DFT results

aqueous [AlF3(OH)]⁻, tetrahedral, singlet by B3LYP-D4/C-PCM with no outer waters → d(Al–F) 1.710 Å, Al–O distance to the hydroxido ligand 1.741 Å
AlF2(H2O)4⁺ (aq), octahedral coordination, spin singlet by B3LYP-D4/C-PCM with no outer waters → d(Al–F) 1.733 Å, shortest Al–Ow bond distance 1.964 Å, maximum Al–O distance to coordinated water 1.969 Å